First-principles data

1. 1T-WS2, at p = 1 GPa: PBEsol (remark: doubtful: it includes the strain energy of another functional's geometry) enthalpy referenced to the 2H polymorph with trigonal prismatic coordination 297.4 meV atom⁻¹
2. NbS2 (space group R3m), at 8 GPa: PET-OMat-S (machine-learned potential) (remark: doubtful: it includes the strain energy of another functional's geometry) enthalpy referenced to the 2H polymorph with trigonal prismatic coordination -11.10 meV atom⁻¹
3. 1T-MoTe2, at p = 1 GPa: LDA (remark: doubtful: it includes the strain energy of another functional's geometry) enthalpy referenced to the 2H polymorph with trigonal prismatic coordination 180.2 meV atom⁻¹